First-principles data

HSE06 on r2SCAN+rVV10 geometries run on Hf0.5Zr0.5O2 (polar orthorhombic Pca2₁) doped with Co on 3.12% of the cation sublattice and charge-balanced by vacancies on 1.56% of O sites, stress-free boundary conditions, one quasirandom Zr16Hf15CoO63 simulation cell, whole-cell polarization switching that swaps polar and spacer layers (remark: not checked against measurements) finished: switching barrier = 53.7 meV per formula unit
HSE06 on r2SCAN+rVV10 geometries run on polar orthorhombic (Pca21) HfO2 with Ba on 3.12% of the cation sites and compensating vacancies on 1.56% of the O sites, (001) film at -1% biaxial strain, one quasi-random Hf31BaO63 cell, uniform polarization reversal through the tetragonal structure (remark: not checked against measurements) finished: switching barrier = 87.9 meV per formula unit
r2SCAN+rVV10 run on GaN (wurtzite), Lu content 8.33% of cation sites, film orientation (0001), biaxial strain +2%, one Ga44Lu4N48 SQS, switching path: uniform, via layered hexagonal (remark: not checked against measurements) finished: switching barrier = 418.3 meV per formula unit, energy of the reversed state relative to the start, with the dopants left in place = 0.1 meV per formula unit, spontaneous polarization (half the charge switched along c) = 120.6 μC/cm²
LDA run on Al0.75Sc0.25N (wurtzite), La content 16.7% of cation sites, (0001) film under +3% biaxial strain, one quasirandom Al28Sc12La8N48 supercell, lowest of the unconstrained polarization-reversal paths found, 48 f.u. reversed (remark: not checked against measurements) finished: switching barrier = 25.5 meV per formula unit